Calculated properties

* α-quartz silicon(IV) oxide, F_O-P_Si associate, charge -1, spin 1/2, about C1 symmetry, nucleus: Si with 4 O at 1.59 to 1.63 Å, 4.38 Å from the atom with the most spin: r2SCAN on HSE06 geometries (remark: this charge is never the stable one; the isotropic part lacks core polarization) ²⁹Si Fermi contact term -37.4 MHz, b(²⁹Si) (A∥ = a + 2b) -1.55 MHz
* molybdenum interstitial in amorphous Ti37Al27C36, relaxed from the largest voids, mean over sites: r²SCAN (remark: a learned potential made the glass) magnetic moment of Mo at rest (not at a saddle point) 0.0 Bohr magnetons, nearest-neighbour distance from Mo at its equilibrium position 2.24 angstrom
* gas-phase reaction Pb(NMe2)2 → Pb(NMe2) + NMe2: CCSD(T)//PBE0-D3(BJ) (remark: not checked against measurements) bond dissociation enthalpy (BDE) at 298 K 195.2 kJ mol⁻¹
* InGaZnO4 in P2/m, Sb on Ga's site, with its cations ordered, in its lowest form at each charge: HSE (remark: not checked against measurements) (+2/0) thermodynamic transition level above the valence band edge 2.61 eV, dε(+2/0)/dP, referenced to the VBM 1 meV/GPa, d[EC − ε(+2/0)]/dP 22 meV/GPa
* gas-phase abstraction reaction of H atoms with GeH4 to give GeH3 and H2: transition-state theory with Eckart tunneling on r2SCAN-D4//ωB97X-D3(BJ) log₁₀[k∞(100 °C)/(cm³ molec⁻¹ s⁻¹)] -8.8, log₁₀[k∞(200 °C)/(cm³ molec⁻¹ s⁻¹)] -8.9, log₁₀[k∞(300 °C)/(cm³ molec⁻¹ s⁻¹)] -8.9, log₁₀[k∞(400 °C)/(cm³ molec⁻¹ s⁻¹)] -9.0
* a-In–Ga–Zn–O with cation ratio In:Ga:Zn = 1:3:6, O atom (bonded to 1 In, 1 Ga and 2 Zn; to 1 In, 1 Ga and 1 Zn without the defect; 3.15 Å from the defect) at an O vacancy (charge 0; the missing O was bonded to 1 In, 1 Ga and 2 Zn; nearest metals Ga at 1.7 Å, Zn at 1.7 Å, Zn at 1.9 Å, In at 2.8 Å and Ga at 3.5 Å): r²SCAN (remark: not checked against measurements; a learned potential made the glass; with the core hole its sign may differ) initial-state O 1s core-level binding energy shift relative to the O average in the defect-free film -0.12 eV, O 1s binding energy shift in the initial-state approximation, relative to the same atom without the defect -0.12 eV
* a shorted capacitor of wurtzite GaN (0001) between MoSi2(110) electrodes, 8 cation planes thick, tetragonal MoSi2 strained to fit the film, single domain: r2SCAN+rVV10 (remark: not checked against measurements; the electrode is strained by up to 5.8%; an electrode reconstructed; an interface reacted) ratio of the out-of-plane polarization in the middle of the film to that of the bulk 101 %
* free monolayer of h-BN: r2SCAN+rVV10 (remark: a thin slab's edges, which may be those of its other face) valence band maximum relative to vacuum -6.03 eV